First-principles data

compound	space group	system	functional	remark	result	experiment
In2AlGaSb4	No. 6	-	DFT (PBEsol)	doubtful	G_VRH 22.96 GPa; polycrystalline Young's modulus (Hill) 59.15 GPa; Poisson's ratio ν_H in the Hill approximation 0.288; Vickers hardness (empirical model) 3.467 GPa; longitudinal wave speed c_L in a polycrystal 3.805 km s⁻¹; transverse elastic wave velocity in the polycrystal 2.076 km s⁻¹	-
La4MgOS6	No. 186	Va_S^0 center (5-fold site), 24-atom cell	DFT (PBE)	-	average displacement of first-nearest-neighbor atoms away from the defect site -0.043 Å; maximum atomic displacement in the host lattice 0.415 Å	-
Co4Ni3Cu5	Pmm2	-	r2SCAN meta-GGA	doubtful: it includes the strain energy of another functional's geometry	enthalpy of formation 0.08 eV per atom	-
Zn4S3Te (11-20)	No. 156	7.8 Å film	r2SCAN meta-GGA	doubtful: it includes the strain energy of another functional's geometry	specific surface energy 0.31 J m-2	-
B2 AuZn	Pm-3m	(110) surface, 6.7 Å film	DFT (PBEsol)	-	density of states within about 0.2 eV of the Fermi energy 0.405 states/eV per atom	-
Na2LiGaAs2 (110)	No. 64	4.6 Å film	DFT-LDA	-	ionization potential (IP) 3.83 eV	-
WMoSe4	C2/m	sheet, 1 layer	PBE+D3(BJ)	-	electron affinity 3.65 eV	-
Ge2InSbTe5	No. 156	As_Te center (site 3 of 5), 1 in 20	r2SCAN+rVV10	-	unit-cell edge length a 4.192 Å; unit-cell edge length c 17.36 Å; average bond length at the dopant site (6 nearest neighbors) 2.967 Å; relative change in volume per atom -1.192 %	-
Fe3Co2Ni	No. 65	-	MACE-MPA-0 (machine-learned potential)	doubtful: it relaxed to a cell whose proportions differ from the given one's by over 8%	mean atomic volume 11.7 A^3/atom	-
CdMgO2	R-3m	(10-10) surface, 3.6 Å film	DFT (PBE)	-	specific surface energy 1.24 J m-2	-
rhombohedral Sb	R-3m	Pb substituting for Sb, 1 in 32	DFT-LDA	doubtful	density of states within about 0.4 eV of the Fermi energy 0.223 states/eV per atom	-
γ-indium monoselenide	No. 160	-	rev-vdW-DF2	doubtful: it includes the strain energy of another functional's geometry	enthalpy of formation -0.49 eV per atom	formation enthalpy -118 kJ/mol (rhombohedral, 298 K)